Calculated properties

| Compound | Space group | Functional | Result |
|---|---|---|---|
| La2Ni4Ge3P | P4mm | r²SCAN | density 7.51 g/cm³; energy above competing phases 16 meV/atom; cohesive energy 4.95 eV/atom; states at Fermi level 0.63 per eV per atom |
| orthorhombic silver tetrathiophosphate (Ag3PS4) | Pmn2_1 | r²SCAN+D4 | density 4.78 g/cm³; energy above competing phases -19 meV/atom |
| NbVO2 | R-3m | r²SCAN | density 6.44 g/cm³; cohesive energy 6.39 eV/atom; states at Fermi level 0.50 per eV per atom |
| RbSbS2 | C2/c | PBE | density 3.26 g/cm³; energy above competing phases -32 meV/atom; cohesive energy 3.14 eV/atom |